Computed values

At the HSE06 level, MgZn₂Te₃ in Imm2 shows a theoretical smallest direct gap of 2.513 eV.

According to Stillinger-Weber (force field), Hg₄Zn₂S₃Se₃ in P3m1 ((0001) plane strained biaxially by -0.75%) (remark: without LO-TO splitting) has an ω_max(Γ) of 420 cm⁻¹.

According to PBEsol, K₃SH in Pm-3m has a stiffness matrix element C44 of 10.37 GPa, a Hill-averaged Poisson ratio of 0.205, a polycrystalline longitudinal sound velocity of 4.338 km s⁻¹, a polycrystalline shear wave velocity of 2.643 km s⁻¹ and a Debye temperature ΘD from the average sound velocity of 297.4 K.

According to r2SCAN, Ta2Ag in I4/mmm has a theoretical energy gap of 0.0 eV.